compound; system; theory; remark; ionization rate constant Kiz for Maxwellian electrons at Te = 2 eV [m³/s]; ionization rate constant Kiz for Maxwellian electrons at Te = 3 eV [m³/s]; ionization rate constant Kiz for Maxwellian electrons at Te = 5 eV [m³/s]; ionization rate constant Kiz for Maxwellian electrons at Te = 10 eV [m³/s]
gaseous MoOClI; name: chloroiodooxomolybdenum; binary-encounter-Bethe (BEB) theory on G0W0 levels//ωB97X-D3(BJ); not checked against measurements; 5e-16; 4e-15; 2.4e-14; 1.2e-13
gaseous SeMe(SiH3); name: methyl(silyl)selenium; binary-encounter-Bethe (BEB) theory on G0W0 levels//ωB97X-D3(BJ); not checked against measurements; 5.3e-16; 3.8e-15; 2.2e-14; 1e-13
gaseous PH(NEtMe)2; name: bis(ethylmethylamino)phosphine; binary-encounter-Bethe (BEB) theory on G0W0 levels//ωB97X-D3(BJ); not checked against measurements; 9.1e-16; 6.3e-15; 3.8e-14; 1.9e-13
gaseous Mg(NHMe)(NEtMe); name: (ethylmethylamido)(methylamido)magnesium; binary-encounter-Bethe (BEB) theory on G0W0 levels//ωB97X-D3(BJ); not checked against measurements; 1.1e-15; 6.5e-15; 3.4e-14; 1.6e-13